| Formula | System | Functional | Remark | Mean bond length ⟨r⟩ of the stretching bonds [angstrom] |
|---|---|---|---|---|
| Si(001)-2×1 with all other surface sites capped by H | band of the Ge-H stretch of GeH bonded to three Si (one mode per cell) at the reacting site after the step Cl* + H* → HCl(g) (with one atom from each of two neighbouring top atoms that aren't dimerised (SiH-Cl and GeH-H); each site atom also has an outer H), lateral cell size 2.4 nm² | PBEsol | the product may have lower forms | 1.546 |
| α-cristobalite SiO2(101) slab bearing 4.9 single silanols (≡Si-OH) per square nanometer of surface | band of the Mo-O stretch of OH bonded to Mo (mixed with the motion of the slab's own bonds; one mode per cell) at the reacting site after the step O-MoCl4* + H2O → O-MoCl3(OH)* + HCl (earlier: MoCl5 binds at O-H and loses Cl as HCl), lateral cell size 1.6 nm² | rev-vdW-DF2 | the product may have lower forms | 1.871 |